DFT results

Q: What does r2SCAN meta-GGA give for the Cu 2p core level of delafossite CuAlO2 in R-3m (reference: copper, in space group 225)?
A: The VBM-referenced binding energy (BE) is 932.39 eV, the XPS chemical shift is -0.31 eV, the initial-state shift is -1.27 eV and the screening correction to the initial-state core-level shift is 0.96 eV.

Task: estimate the HSE06 hybrid DFT result for the Zn 2p3/2 photoelectron line of LN-type zinc metatitanate.
Answer: VBM-referenced binding energy (BE) 1016.06 eV

Task: estimate the r2SCAN meta-GGA result for the S 2p photoelectron line of ottemannite ditin trisulfide (reference: 2H-TaS2, in space group 194).
Answer: VBM-referenced binding energy (BE) 161.11 eV, XPS chemical shift 0.30 eV, initial-state shift 0.14 eV and screening correction to the initial-state core-level shift 0.16 eV

Task: estimate the HSE06 hybrid DFT result for the Pb 4f7/2 photoelectron line of tetragonal PZT 25/75 in I4mm, no. 107.
Answer: VBM-referenced binding energy (BE) 135.06 eV